Simulation summary

* Ga4BPAs4 (space group Imm2), +1% biaxial strain in the (100) plane: GFN1-xTB (tight binding) energy relative to the unstrained cell 1.900 meV/atom, mean in-plane stress, positive in tension 1.403 GPa
* Cu2ZnSnS3Se (space group Cc), +3% biaxial strain in the (001) plane, other dimensions held: PET-MAD-S 1.6 (machine-learned potential) energy relative to the unstrained cell 16.05 meV/atom, mean in-plane stress, positive in tension 3.862 GPa
* Zr3Bi2Sb (space group Cmcm), -4.5% [010] uniaxial strain: PET-MAD-S 1.6 (machine-learned potential) energy relative to the unstrained cell 22.10 meV/atom, uniaxial stress, positive in tension -6.854 GPa
* L12 TiPd3, biaxially strained by -1% in the (111) plane: MACE-MPA-0 (machine-learned potential) energy relative to the unstrained cell 3.784 meV/atom, mean in-plane stress, positive in tension -4.117 GPa
* TaVGe (space group Imma), -2.4% strain along the [100] axis, no transverse cell relaxation: PET-OMat-S (machine-learned potential) energy relative to the unstrained cell 7.496 meV/atom, uniaxial stress, positive in tension -6.582 GPa
* Ag6SeO6 (space group R-3), under biaxial strain of +2% in the (11-20) plane, other dimensions fixed: PET-OMat-S (machine-learned potential) energy relative to the unstrained cell 4.235 meV/atom, mean in-plane stress, positive in tension 2.236 GPa
* hexagonal SrNiO3 (space group P63/mmc), +1.6% biaxial strain in the (11-20) plane: r2SCAN+SOC energy relative to the unstrained cell 4.625 meV/atom, mean in-plane stress, positive in tension 3.803 GPa
* Na4GaCl5 (space group C2/m), biaxially strained by -1% in the (001) plane: SevenNet-l3i5 (machine-learned potential) energy relative to the unstrained cell 0.677 meV/atom, mean in-plane stress, positive in tension -0.451 GPa
* TaP (space group I41md), +1.6% uniaxial strain along [110], other dimensions held: HSE06 energy relative to the unstrained cell 5.941 meV/atom, uniaxial stress, positive in tension 7.462 GPa
* EuPtGe3 (space group I4mm), [100]–[001] shear strain: +0.75%: MACE-MPA-0 (machine-learned potential) energy relative to the unstrained cell 0.141 meV/atom, shear stress 0.293 GPa
* Ti6Al3C2N (space group P6322), biaxially strained by +0.75% in the (0001) plane: PET-OMat-S (machine-learned potential) energy relative to the unstrained cell 1.511 meV/atom, mean in-plane stress, positive in tension 2.317 GPa
* FeRhNi4 (space group Amm2), biaxially strained by +2% in the (001) plane: PET-OMat-S (machine-learned potential) energy relative to the unstrained cell 9.089 meV/atom, mean in-plane stress, positive in tension 6.097 GPa
* SnO2 (space group I4/m), +2.25% shear strain between [100] and [001]: rigid-ion Morse (force field) energy relative to the unstrained cell 1.844 meV/atom, shear stress 1.744 GPa
* Mn3CoFe6Ni6 (space group I4mm), -1.5% [001] uniaxial strain: MEAM (force field) energy relative to the unstrained cell 0.993 meV/atom, uniaxial stress, positive in tension -1.792 GPa
* Cd4Zn4Se7Te (space group P3m1), +4.5% shear strain between [11-20] and [0001]: MACE-MPA-0+D3(BJ) (machine-learned potential) energy relative to the unstrained cell 1.763 meV/atom, shear stress 0.443 GPa
* ReO3-type ScF3, -1% [110] uniaxial strain: PBEsol energy relative to the unstrained cell 0.408 meV/atom, uniaxial stress, positive in tension -0.631 GPa